Calculated properties

According to one-shot HSE06 on r2SCAN+rVV10 orbitals and geometries, a freestanding (110)-oriented tetragonal Hf0.5Zr0.5O2 (P42/nmc) thin film with a thickness of 6 cation layers (planes indexed in a 3.6 × 3.6 × 5.2 Å lattice, alternating hafnium and zirconium planes, oxygen adatoms bound as peroxide at 1 per 26 Å² on each face) (remark: not checked against measurements; it may have no barrier to the lower form; only metastable; the k-mesh can miss a band edge) has a χ (from bulk CBM, face with higher E_vac) of 2.68 eV and a χ (bulk CBM, lower-E_vac side) of 2.60 eV.

According to r2SCAN+rVV10 on r2SCAN geometries, an extra Cu atom in amorphous ZnSnO3 (charge +1, Fermi level at mid-gap, mean over cells' lowest sites) (remark: not checked against measurements; a learned potential made the glass) has a solution energy relative to bulk Cu of -0.41 eV and a formation energy with μ_Cu set to the energy of an isolated Cu atom of -4.55 eV.

According to r2SCAN, indium phosphide [F-43m, cubic] (under uniaxial compression along [111], all other stress components relaxed) has a strain energy at 12% compressive strain of 130.7 meV per atom, a strain energy at 14% compressive strain of 177.0 meV per atom, a strain energy at 16% compressive strain of 229.4 meV per atom, a strain energy at 18% compressive strain of 287.3 meV per atom, a strain energy at 20% compressive strain of 350.3 meV per atom and a strain energy at 22% compressive strain of 417.2 meV per atom.

At the HSE06-D3//r2SCAN+rVV10 level, atomic O adsorbed on hydroxylated bixbyite In2O3(111), with 3.4 bridging OH per nm² (coverage 0.56 per nm²) (remark: not checked against measurements; a bond of the surface opens) shows an E_ads (negative for stable adsorption) of -2.02 eV and an adsorption energy using one-half the total energy of free O2 as the zero of 0.70 eV.

According to rev-vdW-DF2, a single Ru adatom on bare AlN(10-10) (remark: the same calculation in r2SCAN+rVV10 missed its lab check on metal adatoms; functionals disagree on its spin) has an adsorption energy relative to the free atom (negative = bound) of -3.567 eV.

According to B2GP-PLYP-D3(BJ)//ωB97X-D3(BJ), the dissociative (e,2e) reaction of gas-phase HfClBr3 leading to neutral HfBr3 and the Cl⁺ ion (remark: not checked against measurements) has a 0 K thermochemical threshold energy of 18.15 eV.

At the PBEsol on r2SCAN+rVV10 geometries level, an unsupported (001) nanosheet comprising 6 cationic layers of m-HfO2 (P21/c) (per face and per 26 Å² cell: 2 O exchanged, each for 2 F) (remark: not checked against measurements) shows a specific surface energy (mean of both faces, relative to the crystal and free HF and H2O at 0 K) of -0.90 J m⁻², an energy with respect to the bulk monoclinic (P21/c) phase and isolated HF and H2O molecules at 0 K of -245.6 meV per cation, a substitution energy per O replaced with 2 F, relative to the clean slab, with HF as reactant and H2O as by-product (negative if exothermic) of -2.135 eV and an unsigned vacuum potential jump ΔV_vac between opposite faces of 0.00 eV.

At the r2SCAN-D4//ωB97X-D3(BJ) level, the gas-phase ion-pair formation e⁻ + GeCl3(NEt2) → GeCl3⁻ + NEt2⁺ (rearranged) + e⁻ (remark: not checked against measurements) shows a 0 K thermochemical threshold energy of 4.26 eV.